Computed values

Task: estimate the PET-OMat-S (machine-learned potential) result for Ga8P5As3 [Pm] (+1.5% biaxial strain in the (100) plane, other dimensions held).
Answer: E_strain 5.127 meV per atom and average in-plane stress (tensile positive) 2.405 GPa

Q: What does PET-OMat-S (machine-learned potential) give for an atomically thin sheet of TiZrTe4 (+1.5% biaxial strain in its plane)?
A: The E_strain is 3.063 meV per atom and the mean in-plane stress (σxx + σyy)/2 (negative in compression) is 0.750 N/m.